Calculated properties

formula, functional, remark, migration activation energy Em of interstitial(cy) Ti parallel to [5-720] [eV]
Ti diffusion along the Σ13 (31-40)[0001] symmetric tilt grain boundary in hcp Ru, RPBE, the same calculation in r2SCAN missed its lab check; may depend on the cell's width, 2.36